First-principles data

crystal  space group  system  method  remark  result
cubic iridium  Fm-3m  [010] step on the (100) surface, obtained from the unreconstructed stepped (501) surface with single-layer steps and 9.6 Å terraces  RPBE on rescaled PBEsol geometries  the same calculation in r2SCAN+rVV10 missed its lab check  step formation energy per period 400 meV; step formation energy per length 102.8 meV/Å
molybdenum disilicide  -  [1-11] step on the (110) surface, C11b structure, unreconstructed, one layer high, from the vicinal (4 3 -1) surface with terraces 13.7 Å wide, second lowest-energy edge termination in PBEsol at midway chemical potentials, whose least coordinated atom is Si with 5 neighbours, with 1 more Si atom per period than the crystal and its terraces would have  LDA on rescaled PBEsol geometries  the same calculation in r2SCAN+rVV10 missed its lab check  step formation energy per period (chemical potentials midway between the pure elements' limits) 769 meV; step formation energy per length (chemical potentials midway between the pure elements' limits) 170.9 meV/Å; step formation energy per period (Mo-rich, at pure Mo's chemical potential) 1205 meV; step formation energy per period (Si-rich, at pure Si's chemical potential) 333 meV
RuAl  Pm-3m  step along [011] on the Al-ended (100) surface, unreconstructed, one layer high, from the vicinal (2 -1 1) surface with terraces 4.2 Å wide, second lowest-energy edge termination in PBEsol at midway chemical potentials, whose least coordinated atom is Al with 4 neighbours, with 1 more Al atom per period than the crystal and its terraces would have  PBEsol  the same calculation in r2SCAN+rVV10 missed its lab check  step formation energy per period (chemical potentials midway between the pure elements' limits) 1908 meV; step formation energy per length (chemical potentials midway between the pure elements' limits) 453.0 meV/Å; step formation energy per period (Ru-rich, at pure Ru's chemical potential) 2522 meV; step formation energy per period (Al-rich, at pure Al's chemical potential) 1293 meV
nickel disilicide  -  non-close-packed step running along [11-2] on the (111) surface, fluorite structure, unreconstructed, terrace ending in a whole Si-Ni-Si layer, one layer high, from the vicinal (021) surface with terraces 3.8 Å wide, third lowest-energy edge termination in PBEsol at midway chemical potentials, whose least coordinated atom is Si with 4 neighbours, stoichiometric  PBEsol  the same calculation in r2SCAN+rVV10 missed its lab check  step formation energy per period 1522 meV; step formation energy per length 230.5 meV/Å
cubic nickel monoaluminide  Pm-3m  [1-10] step on the (110) surface, stepped (5 5 -1) surface, 14.3 Å terraces separated by unreconstructed monolayer-high steps, edge termination favored by PBEsol at the middle of the chemical potential range, least coordinated site Al with 7 neighbors, 0.5 Al atoms per period above the bulk-plus-terrace count  r2SCAN+rVV10 on rescaled PBEsol geometries  this method missed its lab check  step formation energy per period (chemical potentials midway between the pure elements' limits) 487 meV; step formation energy per length (chemical potentials midway between the pure elements' limits) 120.6 meV/Å; step formation energy per period (Ni-rich, at pure Ni's chemical potential) 832 meV; step formation energy per period (Al-rich, at pure Al's chemical potential) 143 meV
hexagonal ruthenium metal  P6_3/mmc  [0001] step on the (10-10) surface, monolayer-high step on the unreconstructed (4-1-30) vicinal surface, 9.4 Å wide terraces with closely spaced top two planes, PBEsol minimum-energy edge termination with 7-fold coordinated Ru as its least coordinated atom  r2SCAN+rVV10 on rescaled PBEsol geometries  this method missed its lab check; run without spin, though a magnetic state lies lower  step formation energy per period 1108 meV; step formation energy per length 260.4 meV/Å
Cu  Fm-3m  A step (close-packed, with a square microfacet) on the (111) surface, unreconstructed, one layer high, from the vicinal (223) surface with terraces 10.2 Å wide  PBEsol  the same calculation in r2SCAN+rVV10 missed its lab check  step formation energy per period 307 meV; step formation energy per length 121.5 meV/Å
TiN  Fm-3m  A step (close-packed, with a square microfacet) on the N-ended (111) surface, unreconstructed, one layer high, from the vicinal (113) surface with terraces 4.3 Å wide, second lowest-energy edge termination in PBEsol at midway chemical potentials, whose least coordinated atom is Ti with 3 neighbours, with 1.3 fewer N atoms per period than the crystal and its terraces would have  LDA on rescaled PBEsol geometries  the same calculation in r2SCAN+rVV10 missed its lab check; the unreconstructed terrace may be unstable against steps  step formation energy per period (chemical potentials midway between the pure elements' limits) -370 meV; step formation energy per length (chemical potentials midway between the pure elements' limits) -125.1 meV/Å; step formation energy per period (Ti-rich, at pure Ti's chemical potential) -3274 meV; step formation energy per period (N-rich, at pure N's chemical potential) 2534 meV
cubic aluminum  Fm-3m  [010] step on the (100) surface, obtained from the unreconstructed stepped (701) surface with single-layer steps and 14.1 Å terraces  LDA on rescaled PBEsol geometries  the same calculation in r2SCAN+rVV10 missed its lab check; not converged with the slab's thickness or the k-mesh  step formation energy per period 256 meV; step formation energy per length 64.3 meV/Å
WSi2  -  step along [1-10] on the (110) surface, C11b structure, unreconstructed, one layer high, from the vicinal (3 3 -2) surface with terraces 11.7 Å wide, lowest-energy edge termination in PBEsol at midway chemical potentials, whose least coordinated atom is Si with 5 neighbours, with 1 more Si atom per period than the crystal and its terraces would have  PBEsol  the same calculation in r2SCAN+rVV10 missed its lab check; not converged with the slab's thickness or the k-mesh; the unreconstructed terrace may be unstable against steps  step formation energy per period (chemical potentials midway between the pure elements' limits) -110 meV; step formation energy per length (chemical potentials midway between the pure elements' limits) -24.3 meV/Å; step formation energy per period (W-rich, at pure W's chemical potential) 225 meV; step formation energy per period (Si-rich, at pure Si's chemical potential) -445 meV
cubic molybdenum  Im-3m  [0-11] step (for a miscut toward (100)) on the (211) surface, obtained from the unreconstructed stepped (311) surface with single-layer steps and 7.2 Å terraces  LDA on rescaled PBEsol geometries  the same calculation in r2SCAN+rVV10 missed its lab check; depends on the convention for the terraces' area, here their perpendicular projection  step formation energy per period 456 meV; step formation energy per length 103.6 meV/Å
cobalt disilicide  -  B step edge (close-packed, triangular microfacet) on the (111) face, fluorite phase, stoichiometric monolayer step from vicinal (221), unreconstructed 10.8 Å terraces topped by an intact Si-Co-Si triple layer, PBEsol-preferred edge termination at the middle of the chemical potential range, its most undercoordinated atom Co with 6 neighbors  LDA on rescaled PBEsol geometries  the same calculation in r2SCAN+rVV10 missed its lab check  step formation energy per period 687 meV; step formation energy per length 183.8 meV/Å